Simulation summary

a mean-field microkinetic model on r2SCAN+rVV10//rev-vdW-DF2 (worse than guessing on published processes) predicts that thermal ALD, film: CoSi, starting surface: CoSi(100), mixed Co/Si termination, pulse sequence: Co(CH2CHCH2)(CO)3, SiH4 (doses: 10 Pa for 2 s then 100 Pa for 10 s, with 5 s purges) (remark: this model missed its lab check; growth from the precursor alone may be false; the model has no sink for the precursor's carbon, so any that stays limits growth; the slab's lower magnetic state isn't used; no growth of CoSi, with solid SiC favoured; that may be false, as this functional puts deposition too far uphill; not yet steady; a gap in growth may be false, as a full layer can jam in the model) has a net Co growth per cycle at 200 °C of 0.0085 atoms/nm² and a net Si growth per cycle at 200 °C of 0.017 atoms/nm².
a mean-field microkinetic model on rev-vdW-DF2 (worse than guessing on published processes) predicts that thermal ALD of CoSi2 on Si-terminated CoSi2(111) from Co(iPr-amd)2, then SiH3N(CH3)2 (doses: 10 Pa for 2 s then 100 Pa for 10 s, with 5 s purges, iPr-amd: N,N'-diisopropylacetamidinate) (remark: this model missed its lab check; growth from the precursor alone may be false; the precursor already loosens a ligand as it lands; the model has no sink for the precursor's carbon, so any that stays limits growth; saturation is unsure, as dense layers rebuild the surface; unlimited, CVD-like growth from an endless supply of gas, with solid C favoured) has a net Co growth per cycle at 300 °C of 1.9 atoms/nm² and a net Si growth per cycle at 300 °C of 3.7 atoms/nm².